First-principles data

## face-centered cubic palladium
PBE+rVV10L results
average Fermi velocity: 2.929 10⁵ m/s

## orthorhombic titanium monosilicide (TiSi) [No. 65]
DFT-PBE results
remark: doubtful
average Fermi velocity: 4.146 10⁵ m/s